First-principles data

r²SCAN+rVV10 with HSE06 band edges + a hydrogenic model with r²SCAN's band mass gives Y replacing Cd in wurtzite CdS (P63mc, hexagonal) (best-case growth conditions for incorporation, μ_Y = -3.72 eV and μ_Cd = 0 eV with the elemental standard states as zero) (remark: not checked against measurements) a formation energy at the VBM for charge state 0 of 1.37 eV.